Computed values

| compound | space group | system | functional | remark | result |
|---|---|---|---|---|---|
| Pt<sub>5</sub>Cu<sub>3</sub> | P1, #1 | neutral Pt-on-Cu antisite defect (site 1 of 3), 24-site supercell | HSE06 hybrid DFT | - | N(E) within ~0.4 eV of E<sub>F</sub> 0.619 states/eV per atom |
| Ti5Te8 | C2/m | neutral Te vacancy (site 1 of 3), 26-atom cell | r2SCAN meta-GGA | - | N(E) within ~0.4 eV of E<sub>F</sub> 0.853 states/eV per atom |
| Ta2Si | I4/mcm | - | optB88-vdW | - | N(E) within ~0.4 eV of E<sub>F</sub> 0.602 states/eV per atom |
| Zr<sub>2</sub>Ti<sub>3</sub>NbN<sub>6</sub> | Pmm2, #25 | neutral vacancy on the N sublattice (site 2 of 6), 48-site supercell | HSE06 hybrid DFT | - | N(E) within ~0.4 eV of E<sub>F</sub> 0.326 states/eV per atom |
| Ba<sub>2</sub>MgPd<sub>4</sub>Sb<sub>3</sub> | P-4m2, #115 | neutral vacancy on the Pd sublattice (site 1 of 3), 40-site supercell | r2SCAN+SOC | - | N(E) within ~0.4 eV of E<sub>F</sub> 0.452 states/eV per atom |
| Mg<sub>3</sub>Ir<sub>2</sub>CuIn<sub>3</sub> | P-62m, #189 | Cd dopant on a Mg site, site fraction 1/9 | HSE03 | - | N(E) within ~0.4 eV of E<sub>F</sub> 0.351 states/eV per atom |
| khatyrkite (Al<sub>2</sub>Cu) | - | Ta dopant on a Cu site, 12.5% Ta-doped | DFT-LDA | - | N(E) within ~0.4 eV of E<sub>F</sub> 0.383 states/eV per atom |
| Hf<sub>4</sub>S<sub>3</sub>Se<sub>3</sub>Te<sub>2</sub> | Cm, #8 | As dopant on a Se site (site 2 of 3), site fraction 1/6 | rVV10 | - | N(E) within ~0.4 eV of E<sub>F</sub> 0.213 states/eV per atom |
| Ta<sub>4</sub>Nb<sub>4</sub>AsP<sub>7</sub> | Cm, #8 | Mo dopant on a Ta site (site 2 of 4), site fraction 1/8 | HISS | - | N(E) within ~0.4 eV of E<sub>F</sub> 0.202 states/eV per atom |
| Ta<sub>2</sub>Nb<sub>5</sub>Rh | I4/mmm, #139 | neutral Rh-on-Nb antisite defect (next to 2 Nb, 2 Rh and 4 Ta), 32-site supercell | r2SCAN+SOC | - | N(E) within ~0.4 eV of E<sub>F</sub> 0.798 states/eV per atom |
| Ba<sub>2</sub>Pd<sub>4</sub>AuGe<sub>3</sub> | P-4m2, #115 | - | r2SCAN meta-GGA | - | N(E) within ~0.4 eV of E<sub>F</sub> 0.497 states/eV per atom |
| VPdS2 | P-6m2 | neutral S vacancy, 36-atom cell | TASK | - | N(E) within ~0.4 eV of E<sub>F</sub> 0.587 states/eV per atom |
| Sc17TiC12 | C2 | - | N12 | - | N(E) within ~0.4 eV of E<sub>F</sub> 0.677 states/eV per atom |
| La3Se4 | I-43d | P substituting for Se, 6.25% P | r2SCAN meta-GGA | - | N(E) within ~0.4 eV of E<sub>F</sub> 0.650 states/eV per atom |
| W<sub>3</sub>Mo<sub>3</sub>Cr<sub>2</sub>N<sub>8</sub> | P3m1, #156 | Sb dopant on a Mo site (site 3 of 3), 11.1% Sb-doped | MS-PBEl | doubtful: the cells may be in different spin or electronic states, so their differences needn't come from the stated change | N(E) within ~0.4 eV of E<sub>F</sub> 0.346 states/eV per atom; spin polarization near the Fermi level -3.94 %; net μ<sub>spin</sub> per cell 5.403 Bohr magnetons; max. atomic spin moment m<sub>s</sub> 2.113 Bohr magnetons |
| CaLaSe<sub>2</sub> | P4/mmm, #123 | K dopant on a La site, 25% K-doped | PBEsol+D3 | - | N(E) within ~0.4 eV of E<sub>F</sub> 0.272 states/eV per atom |
| CoIn<sub>5</sub> | I4/mcm, #140 | Ni dopant on a Co site, site fraction 1/4 | r2SCAN meta-GGA | - | N(E) within ~0.4 eV of E<sub>F</sub> 0.473 states/eV per atom |
| Ta2As3P | C2/m | - | r2SCAN meta-GGA | - | N(E) within ~0.4 eV of E<sub>F</sub> 0.118 states/eV per atom |
| La2Ir4GaAs3 | P-4m2 | neutral La vacancy, 30-atom cell | HSE06 hybrid DFT | - | N(E) within ~0.4 eV of E<sub>F</sub> 0.352 states/eV per atom |
| Mg<sub>7</sub>In | P-6m2, #187 | Sn dopant on a Mg site (site 2 of 3), 1.59% Sn-doped | mBEEF | - | N(E) within ~0.4 eV of E<sub>F</sub> 0.391 states/eV per atom |
| Nb10Si6C | P-31m | - | LDA (VWN) | - | N(E) within ~0.4 eV of E<sub>F</sub> 0.483 states/eV per atom |
| BaRhIrSn<sub>2</sub> | P4/nmm, #129 | - | r2SCAN+SOC | - | N(E) within ~0.4 eV of E<sub>F</sub> 0.633 states/eV per atom |
| Ni<sub>5</sub>Si<sub>2</sub> | Cccm, #66 | neutral vacancy on the Si sublattice, 28-site supercell | r2SCAN meta-GGA | - | N(E) within ~0.4 eV of E<sub>F</sub> 0.718 states/eV per atom |
| MoAl<sub>5</sub> | P6<sub>3</sub>22, #182 | Pt dopant on an Al site (site 1 of 3), site fraction 1/30 | r2SCAN meta-GGA | - | N(E) within ~0.4 eV of E<sub>F</sub> 0.325 states/eV per atom |
| Nb<sub>4</sub>Mo<sub>3</sub>Rh | Pmmm, #47 | W dopant on a Mo site (14-fold site), site fraction 1/12 | OFR2 | - | N(E) within ~0.4 eV of E<sub>F</sub> 0.680 states/eV per atom |
| Mg4RuRhIrAu | P2/m | - | optB88-vdW | - | N(E) within ~0.4 eV of E<sub>F</sub> 0.720 states/eV per atom |
| Ti<sub>3</sub>Cu | Pm-3n, #223 | neutral vacancy on the Cu sublattice, 32-site supercell | r2SCAN+rVV10 | - | N(E) within ~0.4 eV of E<sub>F</sub> 1.172 states/eV per atom |
| CoPd<sub>7</sub> | Fm-3m, #225 | neutral H interstitial, 32-site supercell | BEEF-vdW | - | N(E) within ~0.4 eV of E<sub>F</sub> 1.353 states/eV per atom; spin polarization near the Fermi level -42.17 %; net μ<sub>spin</sub> per cell 18.06 Bohr magnetons; max. atomic spin moment m<sub>s</sub> 2.154 Bohr magnetons |
| WIrRh<sub>2</sub> | Amm2, #38 | - | r2SCAN+SOC | - | N(E) within ~0.4 eV of E<sub>F</sub> 0.652 states/eV per atom |
| Pt<sub>2</sub>Cu<sub>5</sub>Zn | Pbam, #55 | neutral Zn-on-Cu antisite defect (site 3 of 3), 32-site supercell | HSE06 hybrid DFT | - | N(E) within ~0.4 eV of E<sub>F</sub> 0.164 states/eV per atom |
| Zr<sub>5</sub>BN<sub>4</sub> | I4/m, #87 | - | r2SCAN meta-GGA | - | N(E) within ~0.4 eV of E<sub>F</sub> 0.271 states/eV per atom |
| RhPt<sub>5</sub>In<sub>2</sub> | Pbam, #55 | - | HISS | - | N(E) within ~0.4 eV of E<sub>F</sub> 0.549 states/eV per atom |